DFT results

4H-silicon carbide, hydrogen in an interstitial position, 4H polytype, charge +1, Cs symmetry, local vibrational mode: the 2nd highest of 3, a bend or wag of H across its bond to C by r²SCAN (remark: may lie within the host's longitudinal optical band) → vibrational frequency in the harmonic approximation 987 1/cm
clean Si0.25Ge0.75(001)-2×1, gain peak (mostly the Si-H stretch of SiH3 bonded to Si) in the infrared difference spectrum (after less before, reacting groups only, field normal to the surface, 20 cm-1 line width) of the step Si2H6(g) → Si2H5* + H* (at the two atoms of one dimer (bare Si and bare Si)), 2.5 nm² cell by r²SCAN+rVV10 (remark: the product may have lower forms) → vibrational frequency in the harmonic approximation 1981 1/cm
α-alumina, zinc substitutional on aluminum complexed with a carbon substitutional on aluminum, charge +2, C1 symmetry, local vibrational mode: the 2nd highest of 3 by PBEsol at r²SCAN's lattice (remark: its lab check passed, but had no case like this) → vibrational frequency in the harmonic approximation 1354 1/cm
a-SiO$_{2}$ with 4.1 surface OH sites per nm², band of the scissor of CH2 bonded to C and Si (one mode per cell) at the reacting site after the step O-H* + Si(nPr)(OMe)3 → O-Si(nPr)(OMe)2* + MeOH, 1.5 nm² cell by PBEsol (remark: such values missed their lab check in r2SCAN+rVV10; one small patch, and a learned potential made the glass; the product may have lower forms) → vibrational frequency in the harmonic approximation 1366 1/cm
Si(001)-(2×1):H surface (termination intact outside the sites involved), band of the Ge-H stretch of GeH bonded to Ge and two Si (one mode per cell) at the reacting site after the step SbH3(g) → SbH2* + H* (at the two atoms of one dimer (bare Ge and bare Ge)), 2.4 nm² cell by r²SCAN+rVV10 (remark: the product may have lower forms) → vibrational frequency in the harmonic approximation 2061 1/cm, fundamental frequency in the Morse oscillator model 1979 1/cm, vibrational wavenumber in the harmonic approximation with hydrogen exchanged for deuterium 1467 1/cm
clean Si0.5Ge0.5(001)-2×1, gain peak (mostly the Si-H stretch of SiH bonded to two Ge and Si) in the infrared difference spectrum (after less before, reacting groups only, field normal to the surface, 20 cm-1 line width) of the step SiH4(g) → SiH3* + H* (at the two atoms of one dimer (bare Si and bare Si)), 2.5 nm² cell by r²SCAN+rVV10 (remark: the product may have lower forms) → vibrational frequency in the harmonic approximation 2154 1/cm
β-Si$_{3}$N$_{4}$(0001) surface terminated with 6.0 NH$_{2}$ and 6.0 NH per nm², gain peak (mostly the symmetric N-H stretch of weakly hydrogen-bonded NH2 bonded to Si; the higher in wavenumber of 2 such) in the infrared difference spectrum (after less before, reacting groups only, field normal to the surface, 20 cm-1 line width) of the step N-H* + Hf(MeCp)2Me(OMe) → N-Hf(MeCp)2(OMe)* + CH4, 1.5 nm² cell by r²SCAN+rVV10 (remark: such values missed their lab check in r2SCAN+rVV10; the product may have lower forms) → vibrational frequency in the harmonic approximation 3496 1/cm
clean Si0.75Ge0.25(001)-2×1, band of the bend of SiH bonded to Ge and two Si (2 modes per cell) at the reacting site after the step GeH4(g) → GeH3* + H* (at the two atoms of one dimer (bare Si and bare Si)), 2.4 nm² cell by rev-vdW-DF2 (remark: the product may have lower forms) → harmonic vibrational frequency (intensity-weighted average) 587 1/cm
monoclinic HfO2 (P21/c), Mg on Hf's site next to N on O's site, charge +2, at a 3-fold site of O, C1 symmetry, local vibrational mode: the 2nd highest of 2, an asymmetric O-N-O stretch by PBEsol at r²SCAN's lattice (remark: its lab check passed, but had no case like this) → vibrational frequency in the harmonic approximation 923 1/cm
2H-molybdenum disulfide, hydrogen in an interstitial position complexed with a chlorine substitutional on sulfur, 2H polytype, at the measured lattice, charge 0, Cs symmetry, local vibrational mode: the 2nd highest of 5, a bend or wag of H across its bonds to Mo and Cl by HSE06 → vibrational frequency in the harmonic approximation 755 1/cm
cubic scandium oxide, nitrogen substitutional on oxygen complexed with a magnesium substitutional on scandium, charge +2, C1 symmetry, local vibrational mode: the only one, mainly a stretch of O-N by RPBE at r²SCAN's lattice (remark: its lab check passed, but had no case like this) → vibrational frequency in the harmonic approximation 1360 1/cm
bare Mo(110), band of the twist of CH2 bonded to C and S (mixed with the rock of CH3 bonded to C; one mode per cell) at the reacting site after the step EtSH → SEt* + H* (EtSH dissociates at a bond to H), 1.1 nm² cell by PBEsol (remark: such values missed their lab check in r2SCAN+rVV10; the product may have lower forms) → vibrational frequency in the harmonic approximation 958 1/cm
w-aluminum nitride, hydrogen in an interstitial position complexed with a boron substitutional on aluminum, charge -1, Cs symmetry, local vibrational mode: the 3rd highest of 5, a bend or wag of H across its bond to B by r²SCAN → vibrational frequency in the harmonic approximation 1471 1/cm, harmonic frequency with the defect's H replaced by D 1070 1/cm, harmonic vibrational frequency with one ¹⁴N atom 1.64 Å from the defect's B replaced by ¹⁵N 1470 1/cm
cubic indium phosphide (F$\bar{4}$3m), phosphorus antisite on the indium site, charge +2, Td symmetry, local vibrational mode: the 2nd highest of 2 found about its light atoms, mostly of atoms other than the defect's P, 3-fold degenerate, in a phonon gap by r²SCAN (remark: its lab check passed, but had no case like this; further local modes may be missing) → vibrational frequency in the harmonic approximation 258 1/cm, harmonic mode frequency ω (64-site supercell, Brillouin zone sampled at one point) 257 1/cm
GaAs(110), with one OH on each top Ga and one H on each top As, band of the As-H stretch of AsH bonded to three Ga (6 modes per cell), 1.4 nm² cell by PBEsol → harmonic vibrational frequency (intensity-weighted average) 2143 1/cm
gaseous WSF⁻, triplet, anion of: fluorosulfidotungsten by ωB97X-D3(BJ) (remark: a ground state's spin is unsure) → mode 1 harmonic frequency (4 modes sorted low to high) 32 1/cm, mode 2 harmonic frequency (4 modes sorted low to high) 36 1/cm, mode 3 harmonic frequency (4 modes sorted low to high) 527 1/cm, mode 4 harmonic frequency (4 modes sorted low to high) 574 1/cm
c-indium oxide, hydrogen in an interstitial position complexed with an aluminum substitutional on indium, charge +1, C1 symmetry, local vibrational mode: the 2nd highest of 4, a bend or wag of H across its bond to O by RPBE at r²SCAN's lattice → vibrational frequency in the harmonic approximation 967 1/cm